First-principles data

strontium erbium telluride (SrEr2Te4) in P2/m, no. 10 by DFT-HSE06 (remark: 4f levels left out) => calculated band gap 1.27 eV
cobalt gallium aluminum oxide (CoGaAl2O6) in R3, no. 146 by DFT-r2SCAN => magnetization M 0.00 μB per atom
B3 Gd1 O6 in R3, no. 146 by DFT-r2SCAN => heat of formation -2.90 eV atom⁻¹
aluminum tantalum sulfide (Al2TaS6) in P-31m, no. 162, (0001) surface plane by r2SCAN+D4 => specific surface energy 0.15 J/m^2
nickel zinc germanide (Ni2ZnGe3) in C222_1, no. 20 by DFT-r2SCAN => cell volume per atom 14.3 Å3/atom
lutetium titanium carbide (LuTi30C31) in R-3, no. 148 by DFT-r2SCAN => bulk modulus B_0 257 GPa
InNbO3 in R-3 by DFT-HSE06 => calculated band gap 1.54 eV
cesium sodium tungsten sulfide (Cs3NaW2S8) in P-3m1, no. 164, (0001) surface plane, against: water by r2SCAN+rVV10 => semilocal IP 5.73 eV, E_vac − E_CBM (semilocal DFT) 3.41 eV
hafnium germanide (HfGe) in Pnma, no. 62, (210) surface plane, slab: large by the study of adsorption in HSE06+D4 (starting from r2SCAN's structures) => HSE06-D4 E_ad of H -0.20 eV, HSE06-D4 E_ad of N -0.85 eV, ΔE_H* − ΔE_N* at the HSE06-D4 level 0.65 eV
actinium antimonide (AcSb2) in P4/nmm, no. 129, non-spin-polarized by DFT-r2SCAN => cell volume per atom 33.9 Å3/atom
Ca16Hf15TeO48 in P1 by DFT-HSE06 => calculated band gap 5.04 eV
holmium copper aluminum silicide (Ho3Cu3AlSi2) in Amm2, no. 38, (122) surface plane by DFT-r2SCAN => specific surface energy 1.52 J/m^2
silver platinum fluoride (AgPt5F28) in P-1, no. 2 by DFT-r2SCAN => calculated band gap 0.00 eV
CoHPO3·H2O in Ama2, no. 40, scheme: MBD-FI, parts: layers by HSE06 without dispersion (on r2SCAN+U+rVV10's structures) => HSE06 exfoliation energy without dispersion correction -3.4 meV Å⁻²
lanthanum aluminum fluoride (LaAlF6) in R-3, no. 148 by DFT-r2SCAN => bulk modulus B_0 90 GPa
LaRuSi3 in I4mm by DFT-r2SCAN => heat of formation -0.73 eV atom⁻¹
gallium oxide (GaO) in Pbca, no. 61 by G0W0 from r2SCAN => calculated smallest vertical QP gap minus fundamental QP gap (G₀W₀ without e–h interaction) 0.00 eV
cesium potassium magnesium fluoride (Cs2K2Mg3F10) in I4/mmm, no. 139 by r2SCAN+rVV10 => heat of formation -3.53 eV atom⁻¹
As1 Cu3 Te4 in P-43m, no. 215 by DFT-r2SCAN => cell volume per atom 26.5 Å3/atom
barium niobium oxide (Ba5Nb5O14) in P2/m, no. 10, neutral oxygen vacancy (V_O) by DFT-r2SCAN => change in total cell magnetization due to one vacancy 0.28 Bohr magnetons
FeGaV2O8 in C2/m by r2SCAN+U => largest atomic magnetic moment 4.01 Bohr magnetons, saturation magnetization 0.00 T, E(lowest non-FM order) − E(FM) -5 meV per magnetic atom
Al1 Ga1 Mg1 N4 Sn1 in I-4, no. 82 by DFT-r2SCAN => heat of formation -0.78 eV atom⁻¹
yttrium aluminum nitride (Y15Al4N12) in P6_3/m, no. 176 by DFT-r2SCAN => density 5.21 g/cm³, E_hull (compound itself excluded from the hull) 66 meV per atom, cohesion energy 5.89 eV atom⁻¹, density of states at the Fermi energy 0.17 per eV per atom
cesium indium oxide (CsInO2) in I-42d, no. 122 by DFT-HSE06 => heat of formation -1.49 eV atom⁻¹